Calculated properties

When the (01-11) surface plane of trigonal Ca2MgSeS2 in P3m1 is calculated with DFT (r2SCAN), the surface energy is 0.69 J/m².
When the (041) surface plane of orthorhombic Tm3Ru2Ge3 in Cmcm is calculated with DFT (r2SCAN), the surface energy is 1.33 J/m².
We ran DFT (r2SCAN) on the (2-1-16) surface of Mg3ZrSn4I18 in P3 and found that its surface energy is 0.10 J/m².
When the (110) surface of half-Heusler ZrNiSn in F-43m (no spin) is calculated with DFT (r2SCAN), the surface energy is 2.03 J/m².
When the (110) surface plane of triclinic (CO2)(TeF6) in P-1 is calculated with r²SCAN+rVV10, the surface energy is 0.11 J/m².
We ran DFT (r2SCAN) on the (01-1) surface plane of triclinic KCu15InGa8Al7Te32 in P1 (remark: may be polar) and found that its surface energy is 0.34 J/m².
When the (201) surface plane of tetragonal Hf2FeIr5B2 in P4/mbm is calculated with DFT (r2SCAN), the surface energy is 2.35 J/m².
We ran r²SCAN+rVV10 on the (011) surface plane of monoclinic Pb4La2SnTe9 in C2/m and found that its surface energy is 0.34 J/m².
When the (10-10) surface plane of hexagonal Sc2MgN in P63/mmc is calculated with DFT (r2SCAN), the surface energy is 1.17 J/m².
We ran DFT (r2SCAN) on the (01-12) surface plane of rhombohedral Zr8O3N9 in R-3 and found that its surface energy is 1.50 J/m².
When the (111) surface plane of tetragonal Ba2FeTiO6 in I4/mmm is calculated with DFT (r2SCAN), the surface energy is 0.89 J/m².
When the (111) surface plane of orthorhombic Cs2NaAs in Cmcm is calculated with r²SCAN+rVV10, the surface energy is 0.35 J/m².
When the (100) surface plane of monoclinic CuZnGaO2(SO4) in Cc is calculated with DFT (r2SCAN) (remark: may be polar), the surface energy is 0.35 J/m².
When the (301) surface plane of monoclinic Ti3TaNbC4N in Cm is calculated with DFT (r2SCAN), the surface energy is 1.71 J/m².
When the (021) surface of GdSc23Te12S24 in Pmm2 is calculated with r²SCAN+rVV10, the surface energy is 0.52 J/m².
When the (100) surface plane of monoclinic GdTi4C2O4 in P2/c is calculated with DFT (r2SCAN), the surface energy is 1.46 J/m².
We ran DFT (r2SCAN) on the (100) surface plane of alpha-domeykite (tricopper arsenide) and found that its surface energy is 0.92 J/m².
We ran r²SCAN+rVV10 on the (11-23) surface of CuGe6Te7 in R3 and found that its surface energy is 0.41 J/m².
We ran DFT (r2SCAN) on the (001) surface plane of tetragonal LuCo2B2 in I4/mmm (spin-restricted) and found that its surface energy is 2.19 J/m².
When the (100) surface plane of orthorhombic gadolinium orthogallate in Pnma is calculated with DFT (r2SCAN), the surface energy is 1.38 J/m².
When the (01-11) surface plane of trigonal Hf4TlGaPbN2 in P3m1 is calculated with DFT (r2SCAN), the surface energy is 1.23 J/m².
When the (211) surface plane of tetragonal YAg8Al4 in I4/mmm is calculated with DFT (r2SCAN), the surface energy is 1.22 J/m².
When the (101) surface of Rb2GeBr4 in P21/m is calculated with DFT (r2SCAN), the surface energy is 0.09 J/m².
When the (11-22) surface plane of hexagonal ScNbCoAl3 in P63mc is calculated with DFT (r2SCAN), the surface energy is 1.88 J/m².